compound & symmetry & system & theory & remark & DOS within ~0.4 eV of EF [states/eV per atom] \\
\hline
Hf₅TiC₃N₃ & P3m1, No. 156 & B replacing C (BC) (site 1 of 3), substitution level 1/9 & r²SCAN & - & 0.221 \\
TiSnNbS₆ & Cm, No. 8 & Bi replacing Sn (BiSn), 25% Bi doping & v2-sregTM & - & 0.318 \\
CaTcF₆ & Fm3̄m, No. 225 & - & TPSS & doubtful: the average over energy may be far from the value at the Fermi level itself, and can even change the other way & 1.032 \\
Ti₃VSi₈ & C2, No. 5 & - & GGA-PBEsol & - & 0.393 \\